monoclinic Cu1 Li23 Nb8 O32 (Cm) by HSE -> calculated band gap 3.3 eV
tetragonal Pt1 Si2 Ti2 (P4/mbm) by r²SCAN -> mean energy of a set of vacancies 1.48 eV
orthorhombic Dy4 Ru1 Te1 (Pnma) by HSE (remark: 4f levels left out) -> calculated band gap 0.0 eV
monoclinic Ag2 Ga1 In1 Se2 Te2 (C2) by a search for surface states (r²SCAN+rVV10) (remark: may differ on a face or cut of like energy) -> calculated reach of empty surface states into the gap 0.00 eV, calculated reach of filled surface states into the gap 0.00 eV, calculated part of the gap that surface states fill 0.00 eV
Ca4Zn3Si (Pmm2), (001) surface by RPBE -> adsorption energy of N by RPBE -0.73 eV
Ni2CuSb (Fm-3m) by r²SCAN -> formation energy -0.1 eV per atom
orthorhombic Pd1 Sb1 Zr1 (Pnma), (013) surface by r²SCAN -> work function 4.0 eV
rhombohedral Al1 Li2 Pd2 (R-3m) by r²SCAN+rVV10 -> formation energy -0.6 eV per atom
tetragonal Ni13 Zn3 (I4/mmm) by r²SCAN, from the Fermi surface -> mean plasma frequency 5.03 eV
BaAg5In (I-4m2) by r²SCAN -> shear modulus 20 GPa, Young's modulus 54 GPa
tetragonal Hg2 P4 Si1 Sn1 (I-42m) by HSE -> calculated band gap 0.5 eV
trigonal Cd1 Mg2 O3 (P-3m1) by r²SCAN -> calculated least direct gap 2.87 eV
tetragonal ordered Ta0.75Nb0.25 (P4/mmm) by r²SCAN -> mean surface energy of the equilibrium shape 2.54 J/m², flatness of the equilibrium shape 1.01, elongation of the equilibrium shape 1, sphericity of the equilibrium shape 0.95, formation energy of a 5 nm particle 0.359 eV per atom
NiAsO3 (P1), neutral Ni vacancy by r²SCAN+U -> change of the net moment by a vacancy 3.99 μB
monoclinic I1 O5 Pr1 (C2/c), carriers: electrons by HSE (remark: without spin-orbit coupling) -> electron mass in HSE06, in the lightest direction 0.34 mₑ, electron mass in HSE06, in the heaviest direction 1.04 mₑ, assured density-of-states mass of the electrons in HSE06 0.58 mₑ, complexity factor of the electrons in HSE06 1.1, assured complexity factor of the electrons in HSE06 1.1, least vertical distance from the electrons' band to the next, near its edge, in HSE06 1.92 eV
orthorhombic Cu1 Li2 O2 (Immm) by r²SCAN+U -> density 3.74 g/cm³, energy above competing phases -48 meV/atom; vs experiment: density 3.68 g/cm³ (single crystal, X-ray diffraction)